Simulation summary

PbMg$_2$SeTe$_2$ [Imm2], ε_[010] = +2%, uniaxial by SevenNet-l3i5 (machine-learned potential) => cell volume per atom 36.7 Å³/atom
Hf$_2$ZrCN$_2$ [Imm2] by GGA-PBEsol => cell volume per atom 11.8 Å³/atom